Computed values

formula & space group & case & functional & VBM depth below vacuum [eV] \\
\hline
CsAgCl$_2$ & - & slab cut parallel to the (001) plane, about 11 Å thick, with Au for the outermost Ag & HSE06@PBE & 5.94 \\
GaAlS$_3$ & Pnma & (010) slab, 3.6 Å film & HISS & 7.72 \\
YInSe$_3$ & P2$_1$/m & (010) slab, 14.5 Å film & hybrid DFT (HSE06) & 5.98 \\
AgGaOS & P2$_1$/c & (001) slab, 14.6 Å film & DFT (PBEsol) & 6.08 \\